Calculated properties

When TaFe [Pm-3m] is calculated with PET-OMat-S (machine-learned potential), the energy of mixing from Ta and Fe in the Im-3m structure is -159.7 meV/atom.